DFT results

alpha-YSF (P4/nmm, no. 129) by r2SCAN meta-GGA → mode-averaged phonon linewidth normalized by frequency at room temperature with the r2SCAN meta-GGA 2.0 %, maximum directional lattice thermal conductivity at room temperature from the Boltzmann transport equation with r2SCAN 5.92 W m-1 K-1, phonon MFP at 50% of cumulative κ_L at room temperature from the Boltzmann transport equation with r2SCAN 12.6 nm, average lattice thermal conductivity κ_L at room temperature without isotope scattering (Boltzmann transport equation, r2SCAN) 5.48 W m-1 K-1, four-phonon scattering fraction for heat-carrying modes at room temperature from the Boltzmann transport equation with r2SCAN 6 %
AgBiSbAs5P8 (Pnma), temperature: 300 by Boltzmann equation in r2SCAN → mode-averaged phonon linewidth normalized by frequency at room temperature with the r2SCAN meta-GGA 4.3 %
HgPbP14 (Pnma, no. 62), temperature: 300 by Boltzmann equation in r2SCAN → mode-averaged phonon linewidth normalized by frequency at room temperature with the r2SCAN meta-GGA 1.4 %
Zn3GaRhO6 (R3m, no. 160) by r2SCAN meta-GGA → mode-averaged phonon linewidth normalized by frequency at room temperature with the r2SCAN meta-GGA 1.0 %, phonon MFP at 50% of cumulative κ_L at room temperature from the Boltzmann transport equation with r2SCAN 69.1 nm, average lattice thermal conductivity κ_L at room temperature without isotope scattering (Boltzmann transport equation, r2SCAN) 30.44 W m-1 K-1